Calculated properties

Q: What does DFT (r2SCAN) give for La₆CoNiAg₂ (space group No. 148)?
A: The absorption cross section per unit volume of a small sphere in water from 400 to 700 nm is 22 μm²/μm³ and the absorption cross section per unit volume of a small sphere in water from 700 to 1350 nm is 5.6 μm²/μm³.

Task: estimate the DFT (r2SCAN) result for Ti₃AuAl₂ (space group No. 123).
Answer: average QTAIM charge of Ti 0.95 e, average QTAIM charge of Au -1.26 e and average QTAIM charge of Al -0.80 e

Q: What does DFT (r2SCAN) give for La₆C₂O₂N (space group No. 12)?
A: The number of electrons outside the atoms per formula unit is 0.12.

Task: estimate the r2SCAN+rVV10 result for Na₃Ag₂Br₅ (space group No. 139).
Answer: hole effective mass in the ab plane 0.45 m_e

Q: What does DFT (r2SCAN) give for cubic perovskite AgMgF₃?
A: The shortest Mg–F bond length is 1.96 Å and the shortest Ag–F bond length is 2.77 Å.

Q: What does DFT (r2SCAN) give for zircon-type HoAsO₄?
A: The main component V_zz of the EFG tensor at As is -3.68 ×10²¹ V/m², the arsenic electric field gradient (EFG) asymmetry parameter is 0.00, the magnitude of the As quadrupole coupling constant is 27.7 MHz, the highest zero-field quadrupole resonance frequency of the As nuclei is 13.9 MHz, the main component V_zz of the EFG tensor at O is 12.7 ×10²¹ V/m² and the oxygen electric field gradient (EFG) asymmetry parameter is 0.10.

Task: estimate the DFT (r2SCAN) result for TiIrSi (space group No. 62).
Answer: average QTAIM charge of Ti 1.51 e, average QTAIM charge of Ir -2.08 e and average QTAIM charge of Si 0.57 e

Q: What does DFT (r2SCAN) give for SrCaZnSi₃ (space group No. 69)?
A: The mean imaginary dielectric constant ε₂ due to interband transitions at wavelengths of 800 to 2500 nm is 14.